1. clean Rh(111) surface, surface Rh atom (bonded to 9 Rh, and to Al of the adsorbate; level with the adsorbate-free surface's top heavy atom) beside intact adsorbed AlMe2(OiPr), coverage 1.01 per nm²: r2SCAN+rVV10 (remark: partly dissociated, with a bond stretched by over 18%; at best metastable, as a reacted form is lower) minimum Rh–Rh bond length 2.64 angstrom, maximum Rh–Rh bond length 2.77 angstrom, surface–adsorbate Rh–Al bond length 2.50 angstrom